formula & symmetry & method & result \\
\hline
Dy$_6$ErS$_8$ & #225 & r2SCAN & average volume per atom 22.1 Å^3/atom \\
TcRuSi & #62 & r2SCAN & bulk modulus 274 GPa \\
Ba$_6$ZrO$_8$ & #225 & r2SCAN+rVV10 & theoretical E$_g$^dir 2.88 eV \\
Al$_4$GeC$_4$ & #186 & r2SCAN & average volume per atom 11.7 Å^3/atom \\